First-principles data

According to rev-vdW-DF2, an ordered monolayer of the alkene C20H40 (Si-H* + R-CH=CH2 → Si-CH2CH2R*, R = octadecyl) on Si(111) with a full monolayer of atomic H in atop positions (2-molecule cell, 3.91 molecules/nm²) (remark: not checked against measurements) has a grafting energy per molecule from the vapour onto the ungrafted surface (favourable when negative) of -2.88 eV and an area-normalized reaction energy with respect to the uncoated substrate and the vapor (negative values favorable) of -11.2 eV/nm². At the rev-vdW-DF2 level, an ordered monolayer of C6H6O (R-OH → RO* + H*, R = phenyl, H* on a surface anion) on pristine (0001) face of the α polymorph of Al2O3 (2-molecule cell, 3.41 molecules/nm²) (remark: not checked against measurements) shows a grafting energy per molecule from the vapour onto the ungrafted surface (favourable when negative) of -2.20 eV and an area-normalized reaction energy with respect to the uncoated substrate and the vapor (negative values favorable) of -7.5 eV/nm². According to optB88-vdW on rev-vdW-DF2 geometries, an ordered monolayer of the carboxylic acid C5H10O2 (R-COOH → RCOO* + ½ H2, R = butyl) on bare Co(0001) (4.76 molecules per nm², 1 per cell) (remark: not checked against measurements) has a grafting energy per molecule from the vapour onto the ungrafted surface (favourable when negative) of -1.56 eV. According to r²SCAN+rVV10 on rev-vdW-DF2 geometries, an ordered monolayer of the thiol C2H6S (R-SH → RS* + ½ H2, R = ethyl) on clean copper (111) surface (1-molecule cell, 4.55 molecules/nm²) (remark: not checked against measurements; without the metal adatoms that real thiolates bind) has a grafting energy per molecule from the vapour onto the ungrafted surface (favourable when negative) of -1.41 eV. At the rev-vdW-DF2 level, an ordered monolayer of the carboxylic acid C11H5F17O2 (R-COOH → RCOO* + H*, R = 1H,1H,2H,2H-perfluorodecyl, H* on a surface anion) on clean (101) facet of anatase-phase TiO2 (1-molecule cell, 2.58 molecules/nm²) (remark: not checked against measurements) shows a grafting energy per molecule from the vapour onto the ungrafted surface (favourable when negative) of -1.99 eV and an area-normalized reaction energy with respect to the uncoated substrate and the vapor (negative values favorable) of -5.1 eV/nm². At the BEEF-vdW on rev-vdW-DF2 geometries level, an ordered monolayer of the thiol C11H24OS (R-SH → RS* + H*, R = 11-hydroxyundecyl, H* on a surface anion) on bare monoclinic HfO2(-111) (4.58 molecules per nm², 2 per cell) (remark: not checked against measurements; protons moved, so the layer isn't quite the equation's product) shows a grafting energy per molecule from the vapour onto the ungrafted surface (favourable when negative) of -1.33 eV. At the BEEF-vdW on rev-vdW-DF2 geometries level, an ordered monolayer of the silanetriol C11H26O4Si (O-H* + R-Si(OH)3 → O-Si(OH)2R* + H2O, R = 11-hydroxyundecyl) on (0001)-oriented alpha-quartz SiO2 substrate with 9.7 geminal surface hydroxyls per nm² (2-molecule cell, 3.25 molecules/nm²) (remark: not checked against measurements; the silanes aren't cross-linked; includes a rearrangement of the surface) shows a grafting energy per molecule from the vapour onto the ungrafted surface (favourable when negative) of -0.94 eV. According to BEEF-vdW on rev-vdW-DF2 geometries, an ordered monolayer of the phosphonic acid C12H27O3P (R-PO(OH)2 → RPO3* + H2, R = dodecyl) on clean molybdenum (110) surface (1-molecule cell, 4.77 molecules/nm²) (remark: not checked against measurements) has a grafting energy per molecule from the vapour onto the ungrafted surface (favourable when negative) of -3.47 eV and a bare-surface work function Φ_0 of 4.79 eV. According to r²SCAN+rVV10 on rev-vdW-DF2 geometries, an ordered monolayer of the thiol C6H5F9S (R-SH → RS* + ½ H2, R = 1H,1H,2H,2H-perfluorohexyl) on clean tungsten (110) surface (1-molecule cell, 3.54 molecules/nm²) (remark: not checked against measurements) has a grafting energy per molecule from the vapour onto the ungrafted surface (favourable when negative) of -3.05 eV and a bare-surface work function Φ_0 of 5.02 eV. According to optB88-vdW on rev-vdW-DF2 geometries, an ordered monolayer of the phosphonic acid C12H11O3P (R-PO(OH)2 → RPO3H* + ½ H2, R = biphenyl-4-yl) on adsorbate-free TiN(100) (1-molecule cell, 3.74 molecules/nm²) (remark: not checked against measurements) has a grafting energy per molecule from the vapour onto the ungrafted surface (favourable when negative) of -4.19 eV. According to optB88-vdW on rev-vdW-DF2 geometries, an ordered monolayer of the phosphonic acid C10H6F17O3P (R-PO(OH)2 → RPO3* + H2, R = 1H,1H,2H,2H-perfluorodecyl) on bare Ru(0001) (2.27 molecules per nm², 1 per cell) (remark: not checked against measurements) has a grafting energy per molecule from the vapour onto the ungrafted surface (favourable when negative) of -2.75 eV. According to rev-vdW-DF2, an ordered monolayer of the alcohol C18H38O (R-OH → RO* + H*, R = octadecyl, H* on a surface anion) on clean monoclinic WO3(001) (2-molecule cell, 3.69 molecules/nm²) (remark: not checked against measurements; protons moved, so the layer isn't quite the equation's product) has a grafting energy per molecule from the vapour onto the ungrafted surface (favourable when negative) of -2.66 eV and an area-normalized reaction energy with respect to the uncoated substrate and the vapor (negative values favorable) of -9.8 eV/nm². At the rev-vdW-DF2 level, an ordered monolayer of the thiol C6HF5S (R-SH → RS* + H*, R = pentafluorophenyl, H* on a surface anion) on adsorbate-free Cu2O(111) (2-molecule cell, 2.15 molecules/nm²) (remark: not checked against measurements; a non-stoichiometric surface may be more stable; includes a rearrangement of the surface) shows a grafting energy per molecule from the vapour onto the ungrafted surface (favourable when negative) of -2.26 eV and an area-normalized reaction energy with respect to the uncoated substrate and the vapor (negative values favorable) of -4.9 eV/nm². According to BEEF-vdW on rev-vdW-DF2 geometries, an ordered monolayer of the carboxylic acid C19H38O2 (R-COOH → RCOO* + ½ H2, R = octadecyl) on clean silver (111) surface (2-molecule cell, 3.97 molecules/nm²) (remark: not checked against measurements) has a grafting energy per molecule from the vapour onto the ungrafted surface (favourable when negative) of -0.93 eV and a bare-surface work function Φ_0 of 4.64 eV. According to BEEF-vdW on rev-vdW-DF2 geometries, an ordered monolayer of the aminosilane C6H17NSi (O-H* + R-SiMe2(NMe2) → O-SiMe2R* + HNMe2, R = ethyl) on β-Si3N4(0001) with surface densities of 6.0 nm⁻² for OH and 6.0 nm⁻² for NH (1-molecule cell, 2 molecules/nm²) (remark: not checked against measurements) has a grafting energy per molecule from the vapour onto the ungrafted surface (favourable when negative) of -1.10 eV. According to r²SCAN+rVV10 on rev-vdW-DF2 geometries, an ordered monolayer of the thiol C8H18S (R-SH → RS* + H*, R = octyl, H* on a surface anion) on bare monoclinic ZrO2(-111) (2.25 molecules per nm², 1 per cell) (remark: not checked against measurements) has a grafting energy per molecule from the vapour onto the ungrafted surface (favourable when negative) of -2.29 eV. At the rev-vdW-DF2 level, an ordered monolayer of the thiol C12H26S (R-SH → RS* + ½ H2, R = dodecyl) on clean tantalum (110) surface (2-molecule cell, 5.21 molecules/nm²) (remark: not checked against measurements) shows a grafting energy per molecule from the vapour onto the ungrafted surface (favourable when negative) of -3.53 eV, an area-normalized reaction energy with respect to the uncoated substrate and the vapor (negative values favorable) of -18.4 eV/nm² and a bare-surface work function Φ_0 of 5.06 eV.